{"formula": "Ta(NH3)Cl4 adsorbed on N-terminated ε-TaN(10-11)", "xc": "rev-vdW-DF2", "remark": "some starts fell apart, so it may be short-lived", "shortest bond from adsorbate Ta to surface N [Å]": 2.13, "shortest bond from adsorbate Ta to surface Ta [Å]": 2.92, "shortest bond from adsorbate Cl to surface Ta [Å]": 2.46, "longest Ta-Cl bond length within the adsorbate [Å]": 2.63, "Ta-N bond length within the adsorbate [Å]": 2.33, "N-H bond length within the adsorbate [Å]": 1.02}